Ge(111), with one H on each top Ge atom, etch step (*Ge)3GeH + F(g) → (*Ge)3Ge• + HF(g) (F• taking H), 1.25 nm² cell | HSE06-D3(BJ)//r2SCAN+rVV10 (remark: not checked against measurements) | reaction energy from separated reactants to separated products: -2.78 eV
AlN(10-10), with one OH on each top Al and one H on each top N, etch step *Al + *NH + HF(g) + HF(g) → *Al-F + *NH-H + HF(g) (HF splitting its H-F bond over Al and NH, with a second HF as the proton's relay), 0.93 nm² cell | HSE06-D3(BJ)//r2SCAN+rVV10 (remark: not checked against measurements; other bonds change too; the surface is metastable, as it has a lower form) | reaction energy from separated reactants to separated products: 0.05 eV | relative energy of the adsorbed product state (separated reactants = 0): -0.63 eV | E_des of the gaseous product: 0.68 eV
Pt(CO)2* → Pt(CO)* + CO* on Pt(111) | r2SCAN+rVV10//rev-vdW-DF2 (remark: this method puts whole depositions too far uphill) | reaction energy with each species adsorbed separately: -0.23 eV
hydroxylated bixbyite In2O3(111), with 3.4 bridging OH per nm², reaction OH* + HCOOH → O2CH* + H2O (surface group's replacement), 1.78 nm² cell | r2SCAN+rVV10 (remark: not checked against measurements) | reaction energy from separated reactants to separated products, best site found: -0.97 eV
CH3* → CH2* + H* step on NiSi(111) with Ni/Si termination and a CH3 precoverage of 5.2 nm⁻², surface cell area 1.16 nm² | optB88-vdW//rev-vdW-DF2 (remark: not checked against measurements; the layer rearranges into a higher form than its reference, and a lower one may exist) | reaction energy with each species adsorbed separately: 0.42 eV
decomposition of *HCOOH to *HCO and *OH on CH2CHCH2-modified Ru(0001) (CH2CHCH2 coverage 2.9 nm⁻²), surface cell area 1.02 nm² | optB88-vdW//rev-vdW-DF2 (remark: not checked against measurements; an adsorbed state may be short-lived) | reaction energy with each species adsorbed separately: -0.43 eV
AlH(CH3)2Cl(a) → AlH(CH3)2(a) + Cl(a) on the Al-terminated (100) face of NiAl | RPBE//rev-vdW-DF2 (remark: this method puts whole depositions too far uphill; a bond is so stretched that an adsorbate may be little more than its pieces) | reaction energy with each species adsorbed separately: -0.24 eV
the reaction SiClF3* → SiF3* + Cl* on Si-terminated ZrSi2(021) (axes c < a < b) | r2SCAN+rVV10//rev-vdW-DF2 (remark: not checked against measurements) | reaction energy with each species adsorbed separately: -1.60 eV
CH3C(CH)CH3(a) → CH3C(C)CH3(a) + H(a) on the Si-terminated (110) face of Mo5Si3 | optB88-vdW//rev-vdW-DF2 (remark: not checked against measurements) | reaction energy with each species adsorbed separately: -0.29 eV
cyclo[C(CH2CH3)(O)CHCCHCH]* → cyclo[C(CH2CH3)(O)CHCCCH]* + H* on Ir(100) | RPBE//rev-vdW-DF2 (remark: not checked against measurements) | reaction energy with each species adsorbed separately: -0.05 eV
otherwise clean Si0.5Ge0.5(001)-2×1, strained to the lattice of Si (−2.0%), reaction GeH2* → GeH* + H* (decomposition of an adsorbed fragment; the group's H moves to a surface Si atom that is two bonds from its site) bridging the two atoms of one dimer (Si and Si), 2.36 nm² cell | HSE06-D3(BJ)//r2SCAN+rVV10 (remark: not checked against measurements; one random arrangement of the alloy; the path was followed in a higher electronic state) | reaction energy (ΔE_rxn): -0.24 eV
hydroxylated hexagonal La2O3(0001), with 10.0 OH per nm², reaction OH* + AcOH → OAc* + H2O (surface group's replacement), 1.20 nm² cell | RPBE//r2SCAN+rVV10 (remark: not checked against measurements) | reaction energy from separated reactants to separated products, best site found: -0.45 eV